DFT results

Task: estimate the LDA result for the (10-10) surface of Pd5Zn [P-62m] (8.2 Å film).
Answer: density of states within about 0.2 eV of the Fermi level 1.668 states/eV per atom

Q: What does PBEsol give for the (112̄0) surface plane of Pd₂Te₃ [R3̄m] (slab thickness = 8.1 Å)?
A: The density of states within about 0.2 eV of the Fermi level is 0.507 states/eV per atom.

Task: estimate the PBEsol result for the (101̄0) surface plane of Zr₂CuZn₆ [P3̄m1] (slab thickness = 9.3 Å).
Answer: density of states within about 0.2 eV of the Fermi level 0.624 states/eV per atom

Q: What does vdW-DF3-opt1 give for the (010) surface plane of Ge₂Si₂C [Cm] (slab thickness = 5.4 Å)?
A: The density of states within about 0.2 eV of the Fermi level is 0.454 states/eV per atom.